Computed values

ordered Hf0.5Zr0.5GeO4 (I-4m2) was studied in GGA-PBE, where its minimum optical phonon frequency ω_min at the Γ point (imaginary modes negative) equals 109.8 cm⁻¹.

ZrTiTa4Si12 (P2) was studied in PET-MAD-S 1.6 (machine-learned potential), where its minimum optical phonon frequency ω_min at the Γ point (imaginary modes negative) equals 117.7 cm⁻¹.

Within PET-MAD-S 1.6 (machine-learned potential), K2TaNbO6 (Pm) (-2.25% biaxial strain in the (001) plane, other dimensions held) is found to have a minimum optical phonon frequency ω_min at the Γ point (imaginary modes negative) of 77.38 cm⁻¹.

w-AlN was studied in GGA-PBE, where its minimum optical phonon frequency ω_min at the Γ point (imaginary modes negative) equals 235.0 cm⁻¹.

Al2InP3 (Imm2) was studied in GGA-PBEsol, where its minimum optical phonon frequency ω_min at the Γ point (imaginary modes negative) equals 86.66 cm⁻¹, its mean clamped-ion dielectric constant equals 9.092 and its static refractive index n(0) averaged over directions equals 3.015.

Within PET-OMat-S (machine-learned potential), Mo2WNb (P2/m) is found to have a minimum optical phonon frequency ω_min at the Γ point (imaginary modes negative) of 154.9 cm⁻¹.

Within PET-OMAD-S (machine-learned potential), ordered AlAs0.5Sb0.5 (R3m) is found to have a minimum optical phonon frequency ω_min at the Γ point (imaginary modes negative) of 58.74 cm⁻¹.

zinc-blende GaAs (F-43m) (uniaxially strained by +1.5% along [110]) was studied in DFT-LDA, where its minimum optical phonon frequency ω_min at the Γ point (imaginary modes negative) equals 268.2 cm⁻¹.

MoLaGe3 (P6_3/mmc) was studied in GGA-PBE, where its minimum optical phonon frequency ω_min at the Γ point (imaginary modes negative) equals 59.38 cm⁻¹.

ferroelectric TaLiO3 (+1.2% biaxial strain parallel to (0001)) was studied in GGA-PBE, where its minimum optical phonon frequency ω_min at the Γ point (imaginary modes negative) equals 130.5 cm⁻¹, its mean clamped-ion dielectric constant equals 5.071, its static refractive index n(0) averaged over directions equals 2.252 and its double refraction (ne − no) equals 0.003. Experiment gives unstrained TaLiO3 (R3c) an electronic permittivity of 4.75 (single crystal, at 500 nm, along c, square of index near 500 nm, not long-wavelength limit), a refractive index of 2.18 (single crystal, at 633 nm, listed as n0) and a size of the birefringence of 0.002 (stoichiometric composition).

BiLiGe2O6 (P4/mmm) was studied in r²SCAN, where its minimum optical phonon frequency ω_min at the Γ point (imaginary modes negative) equals -220.0 cm⁻¹.

HfRuSe4 (P4/mmm) was studied in GGA-PBE, where its minimum optical phonon frequency ω_min at the Γ point (imaginary modes negative) equals 75.76 cm⁻¹.

ordered K0.5Li0.5BiO3 (R32) was studied in SevenNet-l3i5 (machine-learned potential), where its minimum optical phonon frequency ω_min at the Γ point (imaginary modes negative) equals -175.1 cm⁻¹.

ordered Ge0.5Si0.5O2 (Cmmm) (uniaxially strained by +2.4% along [001]) was studied in MACE-MPA-0 (machine-learned potential), where its minimum optical phonon frequency ω_min at the Γ point (imaginary modes negative) equals 197.3 cm⁻¹.

ilmenite SnZnO3 was studied in GGA-PBEsol, where its minimum optical phonon frequency ω_min at the Γ point (imaginary modes negative) equals 115.1 cm⁻¹, its mean clamped-ion dielectric constant equals 4.806 and its static refractive index n(0) averaged over directions equals 2.192.

Within GGA-PBEsol, wurtzite AlAs is found to have a minimum optical phonon frequency ω_min at the Γ point (imaginary modes negative) of 67.09 cm⁻¹.

Within MACE-MPA-0 (machine-learned potential), BaCd3Te4 (Pm-3m) is found to have a minimum optical phonon frequency ω_min at the Γ point (imaginary modes negative) of -53.65 cm⁻¹.

Sc5Y2N7 (R-3m) was studied in PET-MAD-S 1.6 (machine-learned potential), where its minimum optical phonon frequency ω_min at the Γ point (imaginary modes negative) equals 83.80 cm⁻¹.

NbKSe3 (R3m) was studied in MACE-MPA-0+D3(BJ) (machine-learned potential), where its minimum optical phonon frequency ω_min at the Γ point (imaginary modes negative) equals 33.63 cm⁻¹.

Within PET-OMat-S (machine-learned potential), ordered Mg0.5Zn0.5CrO4 (P2) is found to have a minimum optical phonon frequency ω_min at the Γ point (imaginary modes negative) of 20.77 cm⁻¹.

Sb2Te3 (R-3m) (+1.5% uniaxial strain along [11-20], other dimensions held) was studied in PET-OMAD-S+D3(BJ) (machine-learned potential), where its minimum optical phonon frequency ω_min at the Γ point (imaginary modes negative) equals 55.44 cm⁻¹.

Within PET-MAD-S 1.6 (machine-learned potential), ordered Ga0.5Al0.5As0.5Sb0.5 (P3m1) (-0.5% biaxial strain parallel to (0001)) is found to have a minimum optical phonon frequency ω_min at the Γ point (imaginary modes negative) of 57.26 cm⁻¹.

Within PET-OMAD-S+D3(BJ) (machine-learned potential), trigonal Te (P3_121) (+1.5% shear deformation between [1-100] and [0001]) (remark: doubtful: it relaxed to a cell whose proportions differ from the given one's by over 8%) is found to have a minimum optical phonon frequency ω_min at the Γ point (imaginary modes negative) of 47.90 cm⁻¹.

Within GGA-PBE, β-cristobalite SiO2 (I-42d) (-0.5% biaxial strain parallel to (001)) is found to have a minimum optical phonon frequency ω_min at the Γ point (imaginary modes negative) of 127.9 cm⁻¹, a mean clamped-ion dielectric constant of 2.208, a static refractive index n(0) averaged over directions of 1.486 and a double refraction (ne − no) of 0.007. When unstrained SiO2 (phase not stated) is measured, the size of the birefringence is 0.009. When unstrained SiO2 (quartz) is measured, the refractive index is 1.544 (at 589 nm, single tabulated index). When unstrained SiO2 (α-quartz, P3121) is measured, the electronic permittivity is 2.4.

Within GGA-PBE, zinc-blende BiGa (-2% biaxial strain parallel to (110)) is found to have a minimum optical phonon frequency ω_min at the Γ point (imaginary modes negative) of 172.6 cm⁻¹.

ordered ZrS1.5Se0.5 (P3m1) was studied in DFT-LDA, where its minimum optical phonon frequency ω_min at the Γ point (imaginary modes negative) equals 31.94 cm⁻¹.

ordered Sc0.75Al0.25N (I4/mmm) was studied in r²SCAN, where its minimum optical phonon frequency ω_min at the Γ point (imaginary modes negative) equals -92.80 cm⁻¹.

Within PET-OMat-S (machine-learned potential), PbFe2SnO6 (P4/mmm) is found to have a minimum optical phonon frequency ω_min at the Γ point (imaginary modes negative) of -150.8 cm⁻¹.

ordered Mg0.8Zn0.2O (C2/m) was studied in MACE-MPA-0 (machine-learned potential), where its minimum optical phonon frequency ω_min at the Γ point (imaginary modes negative) equals 136.0 cm⁻¹.

A-La2O3 (-3% biaxial strain parallel to (0001)) was studied in PET-OMat-S+D3(BJ) (machine-learned potential), where its minimum optical phonon frequency ω_min at the Γ point (imaginary modes negative) equals 99.88 cm⁻¹.

Within GGA-PBE, Ta2Se5 (Cmmm) is found to have a minimum optical phonon frequency ω_min at the Γ point (imaginary modes negative) of -38.87 cm⁻¹.

PtTiSi (Pnma) (under biaxial strain of -4.5% in the (001) plane, other dimensions fixed) was studied in GGA-PBEsol, where its minimum optical phonon frequency ω_min at the Γ point (imaginary modes negative) equals 97.17 cm⁻¹.